Calculated properties

AM05 gives Ag8In3Sn (R3m) a theoretical bandgap of 0.00 eV.